Calculated properties

crystal  space group  system  functional  remark  highest phonon wavenumber at q = 0 (without LO–TO splitting) [cm⁻¹]
K3Cl2Br  P-3m1  -  GGA-PBEsol  without LO-TO splitting  130
hcp Fe  P63/mmc  -1.5% uniaxial strain along [11-20]  PET-OMAD-S (machine-learned potential)  without LO-TO splitting  293